We ran HSE on ordered Hf1.25Zr1.75N4 (space group Amm2) and found that its theoretical minimum direct energy gap is 0.98 eV, its theoretical density is 8.67 g/cm³ and its energy relative to the most stable decomposition products is 26 meV/atom.